When monoclinic Au₂S₂SiTe₂Zn in C2, #5 is calculated with DFT (PBEsol) (remark: doubtful), the static permittivity is 15.
When rhombohedral perovskite lanthanum gallate is calculated with DFT (PBEsol), the static permittivity is 34. Experiment gives LaGaO3 (distorted perovskite, Pnma) a static permittivity of 25.